Q: What does MS2 give for monoclinic Ag2CdSnTeS2Se (space group No. 8) (uniaxially strained by -1.2% along [010]) (remark: doubtful: the gap is so narrow that the bands may be crossed or inverted)?
A: The calculated energy band gap is 0.11 eV.